First-principles data

With r2SCAN+rVV10, we obtain for Sn substituting for As (site 1 of 5) in Ga3Al4P2As5 [R3m] (1 in 15) (remark: doubtful: it includes the strain energy of another functional's geometry) a substitution energy of 1.92 eV.
With HSE06 hybrid DFT, we obtain for the Li(Cu) defect in AuCu I (1 in 16) a substitution energy of -0.91 eV.
With SevenNet-l3i5 (machine-learned potential), we obtain for Ir substituting for Si (site 3 of 3) in Fe11Si5 [Pm-3m] (1 in 10) a substitution energy of 2.32 eV.
With DFT (PBEsol), we obtain for the Co(Cu) defect (site 1 of 2) in Cu₂SbTe₃ [Cc] (1 in 12) a substitution energy of 0.24 eV.
With DFT (PBEsol), we obtain for the I(Se) defect (site 1 of 3) in ordered Cd₀.₂₅Hg₀.₇₅Se [Pmn2₁] (1 in 16) a substitution energy of 0.09 eV.
With DFT (PBEsol), we obtain for the Zn(Cd) defect in Na₂CdSTe [P3m1] (1 in 9) a substitution energy of 0.02 eV.
With r2SCAN+D3(BJ)-ATM, we obtain for the Re(Si) defect (site 1 of 2) in α-Si₃N₄ [P31c] (1 in 12) (remark: doubtful: it includes the strain energy of another functional's geometry) a substitution energy of 5.90 eV.
Calculations on the Sn(Ga) defect (next to 1 Ga and 3 Te) in a sheet of ordered GaTe₀.₅S₀.₅ (1 in 18) with WC (remark: doubtful: it includes the strain energy of another functional's geometry) yield a substitution energy of 1.29 eV.